DFT results

With PBE0-D3(BJ)//ωB97X-D3(BJ), we obtain for the gas-phase dissociation Si(NMe2)(OMe) → Si(NMe2) + OCH3 (remark: not checked against measurements) a 0 K bond dissociation energy of 4.32 eV.
Calculations on the reaction O-H* + MoO2Cl2 → O-MoOCl2(OH)* on amorphous WO3 surface bearing 4.1 OH groups per square nanometer, a model of the native oxide on W metal (A = 1.46 nm² per cell) with HSE06-D3(BJ)//r²SCAN+rVV10 (remark: r2SCAN+rVV10 missed its lab check on barriers; one patch of a glass that a learned potential made) yield an activation energy E_a referenced to the adsorbed state of 0.30 eV and a ΔE_TS (vs. separated reactants) of -0.57 eV.